[r2SCAN+rVV10] α-cristobalite SiO2(101) with 4.9 single silanols per nm², band of the symmetric C-H stretch of CH3 bonded to Si (3 modes per cell) at the reacting site before the step O-SiMe3* + BCl3 → O-BCl2* + SiMe3Cl (earlier: SiMe3(NMe2) binds at O-H and loses NMe2 as HNMe2), 1.6 nm² cell (remark: such values missed their lab check in r2SCAN+rVV10): mean harmonic wavenumber weighted by IR intensity = 3008 cm^-1, anharmonic frequency (Morse estimate) = 2882 cm^-1, harmonic frequency with H replaced by D = 2162 cm^-1
[optB86b-vdW on r2SCAN geometries] nickel monosilicide (NiSi) [Pnma], vacancy-mediated Rh diffusion, Ni-substitutional, in a pair with V_Ni, axes chosen so that c > a > b (remark: the same calculation in r2SCAN missed its lab check): E_a for diffusion at constant c_v = 2.43 eV
[r²SCAN] amorphous indium gallium zinc oxide with an atomic ratio of In:Ga:Zn = 2:1:2, O atom (bonded to 2 In and 2 Zn; 3.01 Å from the defect) at an O vacancy (charge +2; the missing O was bonded to 1 In, 1 Ga and 2 Zn; nearest metals Ga at 2.1 Å, Zn at 2.4 Å, In at 2.6 Å, Zn at 2.8 Å and In at 3.1 Å) (remark: not checked against measurements; a learned potential made the glass; includes a lasting rearrangement of the glass; without the cell's charged background, about 0.2 eV higher per unit of positive charge; with the core hole its sign may differ): initial-state ΔBE(O 1s) vs. the O mean in the defect-free film = -0.05 eV, initial-state ΔBE(O 1s) vs. the same atom without the defect = 0.06 eV
[optB88-vdW//rev-vdW-DF2] surface reaction AlCl* + H* = Al* + HCl* on the Al/Ru-terminated (110) facet of RuAl (remark: this method puts whole depositions too far uphill): surface reaction energy ΔE, each adsorbate in its own cell = 2.00 eV
[r2SCAN with semicore states] amorphous indium gallium zinc oxide with an atomic ratio of In:Ga:Zn = 1:4:1, O atom (bonded to 1 In, 1 Ga and 1 Zn at 1.84 to 2.07 Å), sample 6, generated by quenching, no defect introduced (remark: such values missed their lab check; a learned potential made the glass; the sign means little, as η is near 1): ¹⁷O quadrupole coupling C_Q (eQV_zz/h) = 5.66 MHz
[r2SCAN on r2SCAN+rVV10 geometries] pristine W(110), surface W atom (bonded to 10 W, and to Cl and Al of the adsorbate; 0.1 Å above the adsorbate-free surface's top heavy atom; one of 2 alike) beside intact adsorbed AlCl3, surface concentration Γ = 0.88 nm⁻² (remark: at best metastable, as a reacted form is lower): initial-state Bader charge of W (no core hole) = 0.14 e, final-state Bader charge of W, including the core-hole charge = -0.45 e
[HSE06 ΔSCF on r2SCAN+rVV10 geometries] hydroxylated monoclinic HfO2(-111), with 2.3 terminal OH, 2.3 bridging OH and 2.3 H2O per nm², Si atom (in Cl4Si2; bonded to 3 Cl and Si) of reacted Si2Cl6 (split into Cl4Si2 (on O) and 2 × Cl (on Hf)), coverage 0.76 per nm² (remark: its lab check passed, but had no case like this; other products may be lower): Si 2p3/2 core-level binding energy (CLBE, from the surface's pre-adsorption vacuum level, aligned to one measured peak) = 107.54 eV
[PBEsol ΔSCF on r2SCAN geometries] (010)-oriented monoclinic HfO2 between (110)-oriented tungsten electrodes with an additional 5.6 oxygen atoms per square nanometre, W atom (bonded to 1 H at 1.86 Å and 10 W at 2.66 to 3.23 Å; bonded to the added H; 2.1 Å into the electrode from the electrode's outer plane) at interstitial H (3.3 Å into the electrode from the electrode's outer plane) in a stack (remark: atoms' shifts narrowly missed their lab check; one small model of the interface): W 4f7/2 BE (vs. E_F, calibrated to one measured line) = 31.25 eV, W 4f core-level shift (CLS) referenced to the mean binding energy within the electrode in the absence of the defect = 0.11 eV, W 4f initial-state shift with respect to the average binding energy in the electrode interior of the defect-free stack = 0.12 eV, final-state shift ΔE_final(W 4f) from the defect-free electrode-interior average = -0.01 eV